DFT (PBEsol) predicts that the neutral point defect V_Sn (site 2 of 2) in monoclinic GeSn3Si2N8 (C2, No. 5) (28 atoms per supercell) has a mean outward relaxation of the nearest neighbours around the defect of -0.004 Å and a largest displacement magnitude among host-lattice atoms of 0.289 Å. DFT (PBEsol) gives trigonal Fe2Mn(0001) (P-3m1, No. 164) (11.9 Å thin film) (remark: not the ground state; doubtful) a total magnetic moment per atom of 0.34 Bohr magnetons per atom. LAK gives cubic CoNi3Si8 (Pm-3m, No. 221) (remark: doubtful) a DOS near EF (about ±0.4 eV) of 0.178 states/eV per atom. DFT (PBE) predicts that trigonal ScGaN2(11-20) (P3m1, No. 156) (10.2 Å thin film) has a surface energy γ of 1.27 J m-2.